Computed values

Crystal, Symmetry, Case, Method, Remark, Result
IrRhZnAl, F-43m, "Pt substituting for Rh, 1 in 8", r2SCAN+rVV10, -, DOS within ~0.4 eV of E_F 0.245 states/eV per atom
Pd₁₄ZnAs, #38, "Ag_Pd center (site 1 of 7), 1-in-28 replacement", PBEsol, -, DOS within ~0.4 eV of E_F 1.110 states/eV per atom
ZrTi₃V₈, #156, -, r2SCAN+rVV10, -, DOS within ~0.4 eV of E_F 1.774 states/eV per atom
Sr₂Ag₄In₃Al, #115, "V_Sr[0] center, cell size N_atoms = 30", r²SCAN, -, DOS within ~0.4 eV of E_F 0.462 states/eV per atom
hexagonal VB₂, -, -, LDA, -, DOS within ~0.4 eV of E_F 0.399 states/eV per atom
SrZnBi₂, #139, "Cᵢ[0] center, cell size N_atoms = 32", PBEsol, doubtful: it relaxed to a cell whose proportions differ from the given one's by over 8%, DOS within ~0.4 eV of E_F 0.305 states/eV per atom
ScAl₂Si, #119, -, HSE06, -, DOS within ~0.4 eV of E_F 0.301 states/eV per atom
Sc₃InN₂, #194, -, PBEsol, -, DOS within ~0.4 eV of E_F 0.353 states/eV per atom; polycrystalline shear modulus in the Voigt-Reuss-Hill approximation 92.20 GPa; Young's modulus (Voigt–Reuss–Hill average) 223.5 GPa; elastic constant C11 273.6 GPa; elastic constant C12 75.60 GPa; elastic constant C13 54.06 GPa